Within phonons at Γ and the response to a field (r2SCAN), TlAuTi (No. 216) (temperature: 600, bands: hse06, carriers: electrons, doping: 19) is found to have a static relative permittivity supplied to AMSET of 32.4 and a ħω_po of 24 meV.
Within r2SCAN+U, MoCs3O4 (No. 2) is found to have a density ρ of 5.11 g/cm^3 and an E_hull (compound itself excluded from the hull) of 27 meV/atom.